Simulation summary

compound & system & theory & remark & QCC C_Q for Zn-67 [MHz] \\
\hline
amorphous InGaZnO4 & Zn atom (bonded to 4 O; 2.46 Å from the defect) at interstitial H (charge +1; as a hydroxyl; nearest metals Zn at 2.3 Å, Zn at 2.5 Å, In at 2.5 Å, In at 2.6 Å and In at 2.8 Å) & HSE06 on r²SCAN geometries & such values missed their lab check; a learned potential made the glass & -23.5 \\